First-principles data

[r²SCAN+rVV10] PtSnMoS₆ (P3m1): calculated band gap = 0.00 eV
[LDA] C₆H₈N₂O₂ (P2₁/c) (remark: doubtful: it relaxed to a cell whose proportions differ from the given one's by over 8%): direction-averaged hole mass mh (harmonic mean) = 2.483 m_0
[TPSSh] aluminum selenide (Pna2₁), +0.8% strain applied along the [100] axis: calculated band gap = 1.83 eV; vs measured: unstrained Al2Se3 (wurtzite, P63mc): band gap = 3.1 eV (298 K)
[HSE] Ti3AsO2 (P-3m1): bulk elastic modulus = 195 GPa
[r²SCAN] SC16 GaAs (Pa-3), +2.4% biaxial strain in the (001) plane, other dimensions held: E(ε) − E(0) = 11.93 meV/atom, mean in-plane normal stress in the tension-positive convention = 3.600 GPa
[PET-OMat-S (machine-learned potential)] MnTa₂Se₄ (C2/m): formation enthalpy = -0.68 eV atom⁻¹
[HSE] NaIF₆ (R3̄m): calculated band gap = 4.99 eV
[r²SCAN+rVV10+SOC] Pb₅H₁₀N₂Te₂ (C2/c), at 6 GPa: electron effective mass m* = 0.59 m_0